At the PBEsol level, RuCo5 in Amm2 (-3% biaxial strain in the (100) plane) shows a cell volume per atom of 10 Å3/atom.
At the PBEsol level, Ti2W5 in Fmmm, no. 69 (+1% uniaxial strain along [100]) shows a maximum first-shell W–neighbour separation r_max of 2.744 Å and an average transverse strain of -0.289 %.
At the PBEsol level, TiZrO4 in P4/mmm, no. 123 shows a ρ of 5.613 g cm⁻³, an average nearest-neighbour interatomic distance of 2.119 Å, an a-axis length of 3.488 Å, a cell parameter along the c axis of 4.939 Å and an average Ti-site bond length (8 nearest neighbors) of 2.110 Å. Experiment gives TiZrO4 (orthorhombic, Pbcn) a density of 5.15 g/cm³ (theoretical density from unit cell).
According to LDA, InScN2 in P-4m2 has a cell volume per atom of 15 Å3/atom.
At the PBE level, Ba2CuS3 in P-6, no. 174 (at 3 GPa) shows a net magnetic moment μ of 0.2 μB per atom.
According to HSE06, a two-dimensional (2D) nanosheet of GeBi2Te4 (remark: doubtful: the step to a band edge, which was taken from another method's bands, may not hold here) has an ionization potential (IP) of 4.8 eV.
According to PBE+D3(BJ), HfZrS4 in P-3m1, no. 164 has a Hill shear modulus of 28.61 GPa, a Hill Young's modulus EH of 69.35 GPa, a c11 of 142.7 GPa, a c12 of 27.08 GPa and a c13 of 8.78 GPa.
At the rev-vdW-DF2 level, Al4Ga3BN8 in Pm, no. 6 (remark: doubtful: it includes the strain energy of another functional's geometry) shows an E_f of -1.0 eV atom⁻¹.